alpha-alumina, (C<sub>O</sub> + N<sub>O</sub>) complex, charge +1, spin 1, about C1 symmetry, nucleus: Al with 5 O at 1.85 to 2.02 Å and 1 N at 2.05 Å, 2.71 Å from the atom with the most spin; r²SCAN on HSE06 geometries (remark: the ground state is unsure; the isotropic part lacks core polarization); ²⁷Al Fermi contact coupling A<sub>iso</sub> 26.0 MHz; ²⁷Al dipolar hyperfine coupling b (A<sub>∥</sub> = a<sub>iso</sub> + 2b) 2.44 MHz